HSE06 hybrid DFT gives hexagonal KCoCl3 (potassium cobalt chloride) [P63/mmc] a calculated minimum vertical gap between the valence and conduction bands of 4.32 eV.
r2SCAN+rVV10 predicts that SnS [Amm2] has an interband contribution to ε2 at 0.5 eV of 0.12, an interband contribution to ε2 at 0.75 eV of 1.5, an interband contribution to ε2 at 1 eV of 1.9, an interband contribution to ε2 at 1.25 eV of 2.4, an interband contribution to ε2 at 1.5 eV of 3.3 and an interband contribution to ε2 at 2 eV of 13.
r2SCAN meta-GGA gives trigonal intermetallic Cu10ZnAl6 [P-31m] a shortest Cu–Al distance of 2.47 Å, a shortest Cu–Cu distance of 2.52 Å and a shortest Zn–Al distance of 2.65 Å.
r2SCAN meta-GGA predicts that monoclinic Ti4GeAs7 [Pm] has a resistivity × MFP, worst axis of 156 ×10⁻¹⁶ Ω m².